First-principles data

crystal, symmetry, method, remark, result
ScTi2Ru intermetallic, "Immm, No. 71", r²SCAN, -, interband ε2 (3 eV) 16; interband ε2 (5 eV) 11
Ba3Ag4Au2 intermetallic, "C2/m, No. 12", r²SCAN, -, energy of formation -0.48 eV/atom
titanium copper antimonide (Ti10CuSb5), "I422, No. 97", r²SCAN, -, resistivity times mean free path along worst axis 48.1 ×10⁻¹⁶ Ω m²
titanium sulfide (Ti3S4), "P6_3/m, No. 176", r²SCAN, -, elastic constant (C11) 136 GPa; elastic constant (C12) 45.7 GPa; elastic constant (C13) 46.3 GPa; elastic constant (C33) 168 GPa; elastic constant (C44) 67.0 GPa
C7H10BrNO4S, P-1, r2SCAN+rVV10 shifted to the HSE06 gap, -, refractive index at 589 nm (at 45° from a) 1.56; refractive index at 589 nm (at 22° from b) 1.79; refractive index at 589 nm (at 39° from c) 1.87
BiPSe4, "C2/c, No. 15", r2SCAN+rVV10, -, nearest neighbours (P–Se) 2.20 Å; nearest neighbours (Bi–Se) 2.77 Å
Ba2Mg3Bi4 intermetallic, "Cmce, No. 64", HSE06, -, calculated band gap with spin-orbit coupling 0.00 eV
Ag2ZrAl, P4mm, r²SCAN, -, volume 18.1 Å³/atom
BaIInO6, "P312, No. 149", r²SCAN, -, hole mass (in the ab plane) 8.7 m_e; hole mass (along c) 6.5 m_e
CuAl3, Pnma, r²SCAN, "metallic, and in good metals electrons carry most of the heat", bulk over shear modulus 2.12; longitudinal sound speed 6.50 km/s; transverse sound speed 3.50 km/s; mean sound speed 3.91 km/s; Debye temperature 470 K; minimum lattice thermal conductivity 1.2 W/(m K)
scandium titanium vanadium oxide (ScTiV2O6), "R3, No. 146", r2SCAN+U, -, mean Bader charge (Sc) 2.07 e; mean Bader charge (Ti) 2.33 e; mean Bader charge (V) 1.79 e; mean Bader charge (O) -1.33 e
NbPt5Cu intermetallic, "P4/mmm, No. 123", r²SCAN, -, volume 15.7 Å³/atom